DFT results

- TiNbMo3 (#160): LAK DOS within ~0.2 eV of EF 0.694 states/eV per atom
- La2Sc3P4As (#44), +1.6% biaxial strain parallel to (010): AM05 DOS within ~0.2 eV of EF 0.126 states/eV per atom
- Y2HfO3 (I4/mmm), on the lattice of Y2HfN3: revTPSS DOS within ~0.2 eV of EF 0.461 states/eV per atom
- PbSn (#53): HSE DOS within ~0.2 eV of EF 0.140 states/eV per atom
- L12 PtNi3: r²SCAN DOS within ~0.2 eV of EF 1.226 states/eV per atom, Fermi velocity averaged over the Fermi surface 2.991 10⁵ m/s, DOS spin polarization near EF -74.62 %, largest atomic spin magnetic moment 0.879 μ_B
- dititanium nitride (#58), at the lattice parameters of Zr2N: HSE DOS within ~0.2 eV of EF 0.455 states/eV per atom
- CdPtNiPb (F-43m): N12-SX DOS within ~0.2 eV of EF 0.352 states/eV per atom, Fermi velocity averaged over the Fermi surface 8.427 10⁵ m/s
- Hf2TiSe3Te3 (#156), +4.5% axial strain along [11-20] at fixed cross-section: v2-sregTM DOS within ~0.2 eV of EF 0.221 states/eV per atom